DFT results

HSE predicts that tetragonal InVO4 [I41/a] (on the lattice of ScVO4) has a computed E_g (direct) of 3.388 eV. r²SCAN predicts that ZnGaF5 [Immm] (+1.5% uniaxial strain along [100]) (remark: doubtful: two programs disagree under PBEsol) has an E_strain of 1.594 meV per atom. HSE gives orthorhombic Zr3TiSe8 [Cmmm] (+3% uniaxial strain along [010]) a lattice constant a of 9.010 Å, a cell parameter along the b axis of 9.302 Å, a c lattice constant of 7.453 Å, a crystallographic density D_x of 5.069 g/cm3, a mean nearest-neighbour distance of 2.570 Å and a min. Ti–1NN distance of 2.484 Å. GGA-PBEsol gives monoclinic Na2Bi2O2SSe [Cm] (remark: doubtful: it relaxed to a cell whose proportions differ from the given one's by over 8%) a CBM effective mass of 0.24 m₀.